* MgTi2CSn (space group P4/mmm): BEEF-vdW density of states within about 0.4 eV of the Fermi level 0.770 states/eV per atom
* hafnium titanium vanadium nitride HfTi4VN6 (space group P3m1): DFT (LDA) density of states within about 0.4 eV of the Fermi level 0.496 states/eV per atom
* VPt (space group P4/mmm): DFT-PBEsol density of states within about 0.4 eV of the Fermi level 0.817 states/eV per atom
* SrPdAuSiGe (space group C2): DFT-PBEsol density of states within about 0.4 eV of the Fermi level 0.446 states/eV per atom, highest zone-centre vibration of the computed cell 307.7 cm⁻¹, energy of mixing from SrPdAuSi2 and SrPdAuGe2 in the I-4m2 structure -1.163 meV/atom